Relaxed structures from a DFT study of these cases:
- the reaction Si(tfac)* + Htfac(g) → Si(tfac)2* + H* (on O) (tfac = trifluoroacetylacetonate) at a top Si atom (originally bonded to 4 O) on amorphous SiO2 with 1.4 free OH per nm²
- a top Si atom (originally bonded to 4 O) carrying 1 tfac (the surface has 1 H on its O atoms; tfac = trifluoroacetylacetonate) on amorphous SiO2 with 1.4 free OH per nm²
- a top Si atom (originally bonded to 4 O) carrying 2 tfac (the surface has 2 H on its O atoms; tfac = trifluoroacetylacetonate) on amorphous SiO2 with 1.4 free OH per nm²

They can include metastable forms and reference structures, such as a clean host or a free molecule. Learned potentials proposed many of the starting structures, and made any amorphous part.

A slab (C10F6H18O62Si29), relaxed in r2SCAN+rVV10 with the first 34 atoms held:
125
Lattice="12.0481 0 0 -0.1842 12.0409 0 0 0 30" pbc="T T F"
H 6.495 8.504 6
H 1.397 2.37 6.221
H 5.891 4.253 6.189
H 11.44 11.547 6.235
O 0.269 11.591 6.618
O 0.771 2.226 6.933
O 8.161 3.645 7.092
H 10.633 4.226 7.212
Si 6.606 3.958 7.436
Si 6.571 8.685 7.449
Si 0.771 0.764 7.654
O 7.192 10.182 7.744
H 2.94 4.14 7.884
Si 9.444 3.98 8.027
O 5.941 2.668 8.148
O 7.549 7.546 8.092
O 5.076 8.57 8.086
O 2.237 0.405 8.21
O 6.488 5.182 8.481
O 9.145 0.083 8.704
O 11.695 0.874 8.784
O 9.067 5.368 8.81
O 3.884 10.753 8.875
O 9.703 2.679 8.951
Si 7.654 6.183 8.968
Si 7.948 10.878 9.001
Si 3.326 0.06 9.346
Si 10.2 1.178 9.301
Si 4.285 9.267 9.312
O 8.806 9.659 9.647
O 2.968 8.441 9.835
O 6.863 11.426 10.101
O 5.329 9.28 10.562
O 2.308 11.819 10.685
Si 3.049 4.287 9.374
O 4.469 1.136 9.632
Si 5.366 2.454 9.623
O 3.121 5.879 9.551
O 4.42 3.688 10.031
O 1.822 3.653 10.235
O 6.688 2.317 10.544
O 7.329 6.398 10.542
Si 2.891 7.042 10.62
O 10.339 1.043 10.883
O 1.458 6.888 11.309
Si 9.118 9.428 11.256
O 9.068 3.184 11.61
O 11.728 3.167 11.659
Si 1.283 3.346 11.746
O 4.134 7.092 11.682
O 9.004 7.879 11.72
O 10.553 10.018 11.678
Si 7.047 11.514 11.701
Si 7.66 2.443 11.794
Si 10.423 2.293 11.926
Si 5.037 8.435 11.937
Si 7.669 6.977 12.027
Si 1.956 0.285 12.148
O 7.97 10.259 12.071
O 8.119 0.838 12.211
O 1.943 1.929 12.238
O 6.442 7.934 12.512
O 0.273 11.789 12.473
O 11.349 6.031 12.63
O 5.723 11.779 12.584
O 1.525 4.668 12.699
Si 0.903 6.207 12.678
H 10.767 6.798 12.687
O 4.203 9.389 12.903
O 6.827 2.99 13.021
Si 11.214 10.714 13.003
O 7.77 5.817 13.155
O 2.79 11.684 13.238
O 10.305 1.648 13.371
H 4.965 6.005 13.411
O -0.049 9.544 13.804
Si 9.084 0.588 13.921
O 1.366 7.234 13.857
Si 3.524 10.416 13.94
O 9.979 11.348 13.89
O 5.302 5.619 14.223
Si 5.947 11.976 14.24
H 8.393 9.434 14.404
O 7.538 11.607 14.402
O 8.63 8.502 14.477
Si 7.071 2.617 14.597
Si 6.886 5.575 14.555
Si 1.059 8.663 14.615
H 10.961 4.594 14.655
O 5.925 1.452 14.834
O 2.434 9.544 14.755
O 4.763 11.03 14.838
O 8.478 1.852 14.852
O 7.083 4.079 15.262
H 0.143 5.441 15.584
C 11.276 4.846 15.67
O 7.369 6.617 15.656
O 9.901 6.753 15.687
Si 8.472 7.832 15.994
O 0.526 8.328 16.095
H 11.478 3.943 16.239
C 10.235 5.687 16.31
H 11.636 8.496 16.264
O 7.148 8.953 16.521
O 9.803 9.049 16.634
F 11.552 11.205 16.607
H 5.04 10.006 17.223
C 7.17 9.978 17.273
C 9.584 10.11 17.309
C 9.695 5.337 17.558
H 5.792 11.587 17.572
C 5.857 10.508 17.73
C 8.359 10.605 17.685
C 10.86 10.853 17.703
O 8.442 7.331 17.768
H 10.004 4.424 18.038
C 8.875 6.222 18.217
H 8.304 11.499 18.286
F 10.605 11.969 18.399
F 11.643 10.068 18.452
H 5.778 10.34 18.808
F 7.088 5.938 19.722
C 8.423 5.952 19.65
F 8.876 4.779 20.112
F 8.87 6.918 20.466

A slab (C10F6H18O62Si29), relaxed in r2SCAN+rVV10 with the first 34 atoms held:
125
Lattice="12.0481 0 0 -0.1842 12.0409 0 0 0 30" pbc="T T F"
H 6.495 8.504 6
H 1.397 2.37 6.221
H 5.891 4.253 6.189
H 11.44 11.547 6.235
O 0.269 11.591 6.618
O 0.771 2.226 6.933
O 8.161 3.645 7.092
H 10.633 4.226 7.212
Si 6.606 3.958 7.436
Si 6.571 8.685 7.449
Si 0.771 0.764 7.654
O 7.192 10.182 7.744
H 2.94 4.14 7.884
Si 9.444 3.98 8.027
O 5.941 2.668 8.148
O 7.549 7.546 8.092
O 5.076 8.57 8.086
O 2.237 0.405 8.21
O 6.488 5.182 8.481
O 9.145 0.083 8.704
O 11.695 0.874 8.784
O 9.067 5.368 8.81
O 3.884 10.753 8.875
O 9.703 2.679 8.951
Si 7.654 6.183 8.968
Si 7.948 10.878 9.001
Si 3.326 0.06 9.346
Si 10.2 1.178 9.301
Si 4.285 9.267 9.312
O 8.806 9.659 9.647
O 2.968 8.441 9.835
O 6.863 11.426 10.101
O 5.329 9.28 10.562
O 2.308 11.819 10.685
Si 3.05 4.286 9.374
O 3.119 5.878 9.549
O 4.468 1.136 9.632
Si 5.367 2.453 9.623
O 4.421 3.687 10.031
O 1.823 3.651 10.236
O 6.691 2.314 10.54
O 7.328 6.403 10.541
Si 2.895 7.042 10.619
O 10.337 1.039 10.884
O 1.464 6.892 11.312
Si 9.115 9.429 11.256
O 9.07 3.183 11.607
O 11.728 3.161 11.658
Si 1.282 3.344 11.745
O 4.141 7.088 11.676
O 9.005 7.88 11.723
O 10.55 10.022 11.678
Si 7.044 11.513 11.703
Si 7.66 2.445 11.792
Si 10.422 2.289 11.926
Si 5.036 8.436 11.937
Si 7.667 6.979 12.027
Si 1.956 0.283 12.149
O 7.971 10.262 12.072
O 8.117 0.839 12.214
O 1.944 1.928 12.239
O 6.443 7.94 12.513
O 0.27 11.794 12.47
O 11.34 6.034 12.595
H 10.757 6.802 12.634
O 5.723 11.772 12.588
O 1.515 4.667 12.698
Si 0.893 6.206 12.67
O 4.19 9.382 12.899
O 6.827 3.001 13.012
Si 11.211 10.719 13.001
O 7.761 5.816 13.151
O 2.782 11.676 13.241
O 10.301 1.649 13.372
H 4.936 5.985 13.363
O -0.051 9.553 13.805
Si 9.074 0.591 13.921
O 1.337 7.227 13.861
Si 3.523 10.41 13.944
O 9.984 11.354 13.902
O 5.27 5.577 14.166
Si 5.944 11.974 14.249
H 8.38 9.422 14.434
O 7.539 11.61 14.408
H 10.766 4.55 14.456
Si 6.847 5.571 14.532
O 8.636 8.495 14.492
Si 7.057 2.621 14.589
Si 1.053 8.662 14.613
O 5.914 1.458 14.811
O 8.469 1.862 14.846
O 2.428 9.536 14.754
O 4.762 11.021 14.834
O 7.063 4.085 15.254
C 11.059 4.648 15.502
H -0.005 5.129 15.513
O 7.284 6.64 15.628
O 9.825 6.646 15.626
H 11.128 3.671 15.972
Si 8.455 7.783 15.989
O 0.512 8.364 16.1
C 10.095 5.534 16.201
H 11.596 8.409 16.216
O 7.194 8.958 16.567
O 9.845 8.907 16.652
H 11.507 10.996 16.867
F 5.935 11.812 17.319
C 9.56 5.175 17.446
C 7.348 9.918 17.384
C 9.762 9.936 17.405
F 4.977 9.876 17.55
O 8.419 7.223 17.747
C 8.536 10.442 17.847
C 11.042 10.602 17.774
H 9.816 4.224 17.884
C 6.051 10.581 17.863
C 8.802 6.079 18.152
H 11.742 9.874 18.185
H 8.513 11.283 18.523
H 10.884 11.413 18.481
F 6.08 10.745 19.196
C 8.359 5.783 19.583
F 7.026 5.785 19.668
F 8.802 4.594 20.014
F 8.829 6.725 20.414

A slab (C10F6H18O62Si29), relaxed in r2SCAN+rVV10 with the first 34 atoms held:
125
Lattice="12.0481 0 0 -0.1842 12.0409 0 0 0 30" pbc="T T F"
H 6.495 8.504 6
H 1.397 2.37 6.221
H 5.891 4.253 6.189
H 11.44 11.547 6.235
O 0.269 11.591 6.618
O 0.771 2.226 6.933
O 8.161 3.645 7.092
H 10.633 4.226 7.212
Si 6.606 3.958 7.436
Si 6.571 8.685 7.449
Si 0.771 0.764 7.654
O 7.192 10.182 7.744
H 2.94 4.14 7.884
Si 9.444 3.98 8.027
O 5.941 2.668 8.148
O 7.549 7.546 8.092
O 5.076 8.57 8.086
O 2.237 0.405 8.21
O 6.488 5.182 8.481
O 9.145 0.083 8.704
O 11.695 0.874 8.784
O 9.067 5.368 8.81
O 3.884 10.753 8.875
O 9.703 2.679 8.951
Si 7.654 6.183 8.968
Si 7.948 10.878 9.001
Si 3.326 0.06 9.346
Si 10.2 1.178 9.301
Si 4.285 9.267 9.312
O 8.806 9.659 9.647
O 2.968 8.441 9.835
O 6.863 11.426 10.101
O 5.329 9.28 10.562
O 2.308 11.819 10.685
Si 3.047 4.286 9.372
O 3.094 5.878 9.534
O 4.466 1.139 9.635
Si 5.364 2.457 9.622
O 4.421 3.692 10.027
O 1.826 3.645 10.241
O 6.689 2.315 10.54
O 7.343 6.387 10.548
Si 2.902 7.04 10.614
O 10.339 1.04 10.884
O 1.472 6.895 11.319
Si 9.122 9.426 11.255
O 9.073 3.184 11.607
O 4.155 7.08 11.641
O 11.733 3.159 11.663
Si 1.288 3.342 11.75
O 9.015 7.876 11.724
O 10.56 10.014 11.682
Si 7.048 11.511 11.7
Si 7.661 2.449 11.787
Si 10.425 2.29 11.925
Si 5.043 8.41 11.934
Si 7.667 6.982 12.03
O 7.99 10.272 12.075
Si 1.964 0.28 12.15
O 8.116 0.843 12.215
O 1.949 1.926 12.25
O 6.474 7.975 12.493
O 0.279 11.788 12.48
O 11.351 6.031 12.608
H 10.767 6.8 12.6
O 5.728 11.771 12.586
O 1.521 4.663 12.709
Si 0.905 6.206 12.671
O 4.204 9.366 12.9
O 6.832 3.013 13.008
Si 11.217 10.714 13.004
O 7.767 5.838 13.181
O 2.796 11.673 13.237
O 10.306 1.648 13.372
O -0.049 9.551 13.822
Si 9.076 0.593 13.916
O 1.349 7.221 13.874
Si 3.54 10.403 13.932
O 9.988 11.353 13.905
O 5.38 5.878 14.222
Si 5.949 11.975 14.243
H 8.444 9.403 14.432
O 7.543 11.615 14.41
O 8.668 8.468 14.507
Si 7.06 2.623 14.58
H 10.986 4.558 14.589
Si 6.938 5.614 14.602
Si 1.069 8.664 14.616
O 2.444 9.537 14.75
O 5.915 1.461 14.804
O 8.472 1.868 14.842
O 4.772 11.019 14.833
H 4.726 5.774 14.914
O 7.036 4.083 15.258
H 0.212 5.354 15.499
C 11.332 4.784 15.6
O 7.501 6.571 15.744
O 10.018 6.732 15.687
Si 8.592 7.808 16.034
H 11.521 3.866 16.148
O 0.558 8.37 16.117
H 11.647 8.454 16.248
C 10.33 5.641 16.279
H 11.426 11.254 16.535
O 7.269 8.917 16.616
O 9.918 9.026 16.604
C 9.799 10.123 17.249
C 7.392 9.957 17.332
F 5.908 11.802 17.367
C 9.804 5.279 17.529
F 5.024 9.823 17.522
C 11.052 10.888 17.496
C 8.56 10.602 17.681
O 8.629 7.31 17.813
H 11.825 10.232 17.899
C 6.077 10.554 17.85
H 10.092 4.346 17.982
C 9.036 6.179 18.23
H 10.885 11.732 18.16
H 8.508 11.507 18.267
F 6.121 10.655 19.191
C 8.623 5.9 19.674
F 7.292 5.938 19.792
F 9.043 4.7 20.097
F 9.138 6.83 20.49
